Compound; Space group; Functional; Result
KCo2O3; No. 9; r²SCAN+U+rVV10; E_form -1.3 eV atom⁻¹
Cu2OCl2; No. 70; DFT (PBEsol); "frontier d-band width 1.44 eV; maximum hopping amplitude t_max of the frontier d bands 0.162 eV; dimensionality of the network of ions linked by large transfer integrals 3; frontier d-level spread 0.00 eV"